## monoclinic ZrO2, complex of Ta replacing Zr and N replacing O (Ta(Zr)–N(O)), net charge 0, at the O lattice position having 4 Zr atoms 2.15 to 2.27 Å away
r²SCAN results
remark: such values missed their lab check, which had only other elements
initial-state Zr 3d core-level shift (CLS) in binding energy vs. pristine bulk, mean over 2 atoms 2.7 Å from the defect centre: -0.23 eV
initial-state ΔBE(Zr 3d) vs. defect-free crystal (single atom at r = 3.1 Å from defect center): -0.10 eV
initial-state ΔBE(Zr 3d) vs. defect-free crystal (single atom at r = 4.6 Å from defect center): 0.11 eV